Calculated properties

[LAK on r2SCAN geometries] low-density a-InGaZnO4 (ρ = 5.24 g/cm³), In atom (neighbours O at 2.09, 2.12, 2.16, 2.16 and 2.21 Å; nearest metal Ga at 3.00 Å; 4.37 Å from the defect) at interstitial H (charge 0; as H on metal; nearest metals Zn at 1.7 Å, Zn at 1.8 Å, In at 3.0 Å, Zn at 3.1 Å and Ga at 3.5 Å) (remark: a learned potential made the glass; the structure isn't a minimum in HSE06; this form is never the stable one in HSE06): atomic s spin population ρs in the PAW sphere = -0.002 electrons, atomic p spin population (PAW sphere) = 0.000 electrons, d contribution to the atomic spin moment inside the PAW sphere = 0.002 electrons
[r²SCAN] amorphous Ga2O3, Ga atom (neighbours O at 1.80, 1.89, 1.90 and 1.91 Å; nearest metal Ga at 2.89 Å; 2.92 Å from the defect) at interstitial H (charge 0; as unbonded H; nearest metals Ga at 2.6 Å, Ga at 2.9 Å, Ga at 2.9 Å, Ga at 2.9 Å and Ga at 3.0 Å) (remark: a learned potential made the glass; the structure isn't a minimum in HSE06; this form is never the stable one in HSE06): atomic s spin population ρs in the PAW sphere = -0.001 electrons, atomic p spin population (PAW sphere) = -0.001 electrons, d contribution to the atomic spin moment inside the PAW sphere = 0.000 electrons